[MACE-MPA-0 (machine-learned potential)] strontium cadmium oxide Sr2CdO3 [Immm]: average volume per atom = 16 Å^3/atom
[DFT (r2SCAN)] intermetallic SrMgCu2Cd2 [P-3m1]: average volume per atom = 22 Å^3/atom
[DFT (LDA)] HfZr2S2Se4 [P3m1] (remark: doubtful: the gap is so narrow that the bands may be inverted): hole eff. mass (directional harmonic avg.) = 0.243 m0
[TM] NaLaVO4 [P4/nmm], -0.75% uniaxial strain along [001] (remark: not the ground state): net magnetic moment μ = 0.1 μB per atom
[hybrid DFT (HSE06)] cadmium mercury sulfide Cd2HgS3 [P6_3mc]: theoretical lowest direct bandgap = 1.438 eV
[DFT-PBEsol] Ga2BP3 [Imm2]: E_f = -0.3 eV atom⁻¹
[MS-PBEl] In3AlPSb3 [Amm2], on the lattice of In3AlAsSb3: theoretical bandgap = 0.0 eV
[WC] Zn4SSe2Te [P-4m2] (remark: doubtful: it includes the strain energy of another functional's geometry): E_f = -0.6 eV atom⁻¹
[PBEsol+D3(BJ)] antifluorite Li2Te [Fm-3m], -1.5% biaxial strain in the (001) plane, other dimensions held (remark: without LO-TO splitting): ω_max(Γ) = 351 cm-1
[hybrid DFT (HSE06)] GaAl5Sb6 [P3m1]: theoretical lowest direct bandgap = 1.371 eV
[DFT (r2SCAN)] MoMn2Al [Fm-3m], -4.5% biaxial strain in the (001) plane (remark: doubtful): wavenumber of the lowest-lying optical phonon at the Brillouin zone centre (negative if imaginary) = 169.7 cm-1
[WC] intermetallic MoIn4 [Im-3m]: wavenumber of the lowest-lying optical phonon at the Brillouin zone centre (negative if imaginary) = 25.35 cm-1
[hybrid DFT (HSE06)] orthorhombic NiGe [Pnma], +1.6% biaxial strain parallel to (010): wavenumber of the lowest-lying optical phonon at the Brillouin zone centre (negative if imaginary) = 109.4 cm-1
[hybrid DFT (HSE06)] intermetallic HfPdCuIn [F-43m], +4.5% biaxial strain parallel to (110): wavenumber of the lowest-lying optical phonon at the Brillouin zone centre (negative if imaginary) = 70.14 cm-1
[DFT-PBEsol] In3GaAlN5 [R3m], +3% biaxial strain in the (10-10) plane, other dimensions held (remark: without LO-TO splitting): ω_max(Γ) = 694 cm-1
[GW (G0W0@HSE06)] zinc-blende ZnS [F-43m], +2% biaxial strain in the (110) plane, other dimensions held: theoretical lowest direct bandgap = 3.644 eV [experimental value: unstrained ZnS (β, F-43m): band gap = 3.6 eV (0 K)]
[optPBE-vdW] HfMo2CN2 [I4mm]: DOS within ~0.2 eV of E_F = 0.357 states/eV per atom
[DFT (LDA)] zinc cadmium selenide ZnCd2Se3 [P3m1], under uniaxial strain of -1% in the [0001] direction: E_strained − E_unstrained = 0.609 meV/atom, σ (uniaxial, tension positive) = -0.757 GPa
[SevenNet-0 (machine-learned potential)] CuAl2Se3I [Cm]: compression modulus = 36 GPa
[PET-OMAD-S (machine-learned potential)] AgIn4AlSe8 [P-42m] (remark: without LO-TO splitting): ω_max(Γ) = 355 cm-1
[r2SCAN+D3(BJ)] SiSSe [P2_1/c]: mean separation ⟨d⟩ between silicon and its 4 closest neighbors = 2.207 Å
[DFT-PBEsol] VCr3Se3S3 [P1] (remark: not the ground state): net magnetic moment μ = 1.0 μB per atom
[MACE-MPA-0 (machine-learned potential)] titanium niobium phosphide TiNbP2 [R3m]: compression modulus = 140 GPa
[rev-vdW-DF2] ZnPdCuSn [I-4m2]: E_f = -0.1 eV atom⁻¹